Simulation summary

* bilayer of a-HfO2 on top of a-In3GaZn2O8, Zn atom (bonded to 3 O at 1.90 to 2.04 Å and 1 N at 2.01 Å; bonded to the added N; 1.3 Å into the amorphous In3GaZn2O8 from the interface) at an O vacancy with added NH (charge +2; 0.4 Å into the amorphous In3GaZn2O8 from the interface) in a stack: PBEsol ΔSCF on HSE06 geometries (remark: atoms' shifts narrowly missed their lab check; one small model of the interface; includes a wider rearrangement of the stack; the passivant doesn't stay bonded at the defect; a lower structure may be missing) Zn 2p binding energy shift relative to the average inside the defect-free amorphous In3GaZn2O8 0.03 eV, Zn 2p initial-state shift with respect to the average binding energy in the interior of the amorphous In3GaZn2O8 without the defect 0.28 eV, core-hole screening part of the zinc 2p XPS peak shift from the mean position inside the defect-free amorphous In3GaZn2O8 layer -0.25 eV
* aqueous cleavage of the Si-O bond of Si(OSi(OH)3)2(OH)-OSi(OH)3 (a cluster model of SiO2) by H3PO4, associative pathway, 3 additional explicit waters, etchant concentration 1 mol/L: ωB97M-V/SMD//B3LYP-D4 (remark: this method missed its lab check; the change with temperature is unreliable) ΔG‡(80 °C, largest rise from reactants or any earlier minimum) 81.1 kJ/mol, log10 of the pseudo-first-order Eyring rate constant per bond in s⁻¹ at 80 °C and 1 mol/L etchant 0.9, ΔG‡(160 °C, largest rise from reactants or any earlier minimum) 102.7 kJ/mol, log10 of the pseudo-first-order Eyring rate constant per bond in s⁻¹ at 160 °C and 1 mol/L etchant 0.6